Compound, Space group, Case, measured, Theory, Result
ZnTiPt6, P4/mmm, -, -, DFT-PBEsol, density of states within about 0.2 eV of the Fermi level 0.627 states/eV per atom; shear modulus (Hill average) 106.0 GPa; Young's modulus (Hill average) 279.6 GPa; elastic constant C11 363.1 GPa; elastic constant C12 202.8 GPa; elastic constant C13 205.2 GPa
MnCo4Tl2In, Pmmm, -, -, AM05, density of states within about 0.2 eV of the Fermi level 0.928 states/eV per atom; spin polarisation near the Fermi level -4.28 %; largest spin moment on one atom 3.193 μB
Ni2HfGe2, No. 139, -, -, optB88-vdW, density of states within about 0.2 eV of the Fermi level 0.588 states/eV per atom
full-Heusler MnCo2Ge, -, [111] axis strained uniaxially by +1.6%, "unstrained MnCo2Ge (L21, Fm-3m): ordered moment 3.6 μB (for Mn)", DFT-r2SCAN, "density of states within about 0.2 eV of the Fermi level 0.328 states/eV per atom; mean Fermi velocity 5.315 10⁵ m/s; spin polarisation near the Fermi level 75.47 %; largest spin moment on one atom 3.260 μB; energy relative to the unstrained cell 3.063 meV/atom; uniaxial stress, positive in tension 5.196 GPa"